Computed values

r2SCAN, of the electrons alone predicts that K2Ti2O5 (C2/m) has a refraction index of 1.835 and a Δn of 0.110.
r2SCAN's harmonic phonons predicts that cubic rubidium magnesium hydride has a zero-point correction to Eg from r2SCAN phonons, excluding lattice expansion of -448 meV and a band gap renormalization at 300 K (fixed lattice, r2SCAN phonons) of -475 meV.
r²SCAN predicts that AuPd2H2 (I4/mmm, no. 139) has a ΔHf of -0.09 eV/atom.
r2SCAN+U predicts that MoLiF4 (Cmmm, no. 65) has a ΔHf of -2.90 eV/atom.
Experiment gives BaN2 (C2/c) a formation enthalpy of -172 kJ/mol. r2SCAN+rVV10 predicts that BaN2 (C2/c) has a ΔHf of -0.74 eV/atom.
GGA-PBE gives TiVNiBe3 (R3m) a ΔHf of -0.27 eV/atom.
r²SCAN gives GdAsP4 (P21/m, no. 11) a theoretical electronic band gap of 0.39 eV.
r²SCAN gives Zn9Cu6Ca2Ba (P6/mmm, no. 191) a cell volume per atom of 16.9 A^3/atom.
r2SCAN, from the optical spectrum gives WHfSi (F-43m, no. 216) a Drude plasma frequency of 3.15 eV.
r2SCAN+rVV10 gives SnPb2F6 (Pmc21, no. 26) a cell volume per atom of 15.8 A^3/atom.
isotropic Eliashberg theory in PBEsol predicts that W3Be2B2 (Immm) has a superconducting Tc within the isotropic approximation to Eliashberg theory of 0.5 K.
r²SCAN predicts that yttrium indium oxide (P63cm, no. 185) has a ρ of 5.97 g cm⁻³, a decomposition energy (negative if stable) of 4 meV/atom and an atomisation energy per atom of 5.87 eV/atom.
r²SCAN gives WCdN2 (P63/mmc, no. 194) a ρ of 11.89 g cm⁻³, a decomposition energy (negative if stable) of 171 meV/atom, an atomisation energy per atom of 4.84 eV/atom and a density of states at the Fermi level of 0.10 per eV per atom.
r²SCAN predicts that PbSiTeO6 (P312, no. 149) has a ΔHf of -1.77 eV/atom.
DD-r2SCANH with spin-orbit coupling gives AlMg2LiTe4 (I-4, no. 82) a smallest vertical gap relative to the band gap Eg, both from DD-r2SCANH of 0.00 eV.
r2SCAN+rVV10 gives BiTe2O5Cl (P4/mmm, no. 123) (remark: without LO-TO splitting) a highest Γ-point phonon frequency of 493 cm^-1.
GGA-PBEsol predicts that PbIn3Sr (I-4m2, no. 119) has a cell volume per atom of 30.3 A^3/atom.
HSE predicts that Sr2LaN2Cl (P-3m1) has a theoretical smallest direct band-gap energy Eg,dir of 2.02 eV.
r²SCAN predicts that OsSbSe (P21/c) has a ΔHf of -0.24 eV/atom.
HSE predicts that TiMgN2 (P-6m2, no. 187) has a theoretical smallest direct band-gap energy Eg,dir of 1.30 eV.
r2SCAN+U predicts that MnCaLi2F6 (R3, no. 146) has a cell volume per atom of 11.4 A^3/atom.
r²SCAN predicts that CoHoSi2 (Cmcm, no. 63) has a mean Co 2p3/2 core-level shift due to screening of -0.05 eV.
an optimally tuned hybrid (PBE-based) predicts that Cs2PoSe3 (Cm, no. 8) has a tuned short-range exact-exchange mixing parameter of 31.5 % and a Wannier spread Ω of the orbital used for tuning of 4.53 Å².
GGA-PBEsol predicts that HfMgH4 (R-3m, no. 166) has a cell volume per atom of 8.5 A^3/atom.
r²SCAN gives Sn16CaSr3 (Imm2, no. 44) a cell volume per atom of 28.6 A^3/atom.
r2SCAN, on the structure from PBEsol predicts that Li2KBO3 (Amm2, no. 38) has a r2SCAN electronic dielectric constant ε∞ of 2.16.
GGA-PBEsol gives platinum cobaltate delafossite a ρ(300 K) for 8 nm × 8 nm wire of 8.4 micro-ohm cm.
BEEF-vdW gives PtCr3 (Pm-3n, no. 223) a total magnetic moment per atom of 0.00 μB/atom.
r²SCAN gives TlPd2Se3 (P-3m1) a ρ of 7.66 g cm⁻³, a decomposition energy (negative if stable) of -47 meV/atom and an atomisation energy per atom of 3.43 eV/atom.
r²SCAN predicts that lithium zirconium nitride (P-3m1, no. 164) has a low-frequency dielectric constant of 36.1.
isotropic Eliashberg theory in PBEsol predicts that ZnHgAg2 (P4/mmm, no. 123) has a superconducting Tc within the isotropic approximation to Eliashberg theory of 0.1 K.
r²SCAN gives MoRbO3F (P21, no. 4) a ρ of 4.14 g cm⁻³, a decomposition energy (negative if stable) of 0 meV/atom and an atomisation energy per atom of 5.06 eV/atom.